* Cu3PdLa2Ge4 (P-4m2, #115), neutral vacant germanium site (site 2 of 3), calculated in a cell of 30 atoms: HSE density of electronic states g(E) within roughly 0.4 eV on either side of the Fermi level 0.354 states/eV per atom
* IrSn2 (Fm-3m), Sc substituting for Ir, 1 in 8: GGA-PBEsol density of electronic states g(E) within roughly 0.4 eV on either side of the Fermi level 0.481 states/eV per atom
* hexagonal InNi3, magnesium atom occupying a nickel lattice site, substitution level 1/18: HSE (remark: doubtful: the average over energy may be far from the value at the Fermi level itself, and can even change the other way) density of electronic states g(E) within roughly 0.4 eV on either side of the Fermi level 0.325 states/eV per atom
* UNCl (P4/nmm): PBEsol+U (remark: doubtful) density of electronic states g(E) within roughly 0.4 eV on either side of the Fermi level 0.037 states/eV per atom, spin polarisation near the Fermi level 97.32 %
* Ga3AlPt2Sr2Si2 (C2, #5): GGA-PBEsol density of electronic states g(E) within roughly 0.4 eV on either side of the Fermi level 0.391 states/eV per atom, E_mix (ref. SrPtAl2Si and SrPtGa2Si, both I4mm) 3.786 meV atom⁻¹
* Sn6V6La (P6/mmm, #191): mBEEF density of electronic states g(E) within roughly 0.4 eV on either side of the Fermi level 0.617 states/eV per atom
* ruthenium dinitride (Pnnm, #58): r²SCAN density of electronic states g(E) within roughly 0.4 eV on either side of the Fermi level 0.432 states/eV per atom
* GaCu8Y3 (Cm, #8), palladium atom occupying a copper lattice site (site 2 of 4), substitution level 1/24: GGA-PBEsol density of electronic states g(E) within roughly 0.4 eV on either side of the Fermi level 0.542 states/eV per atom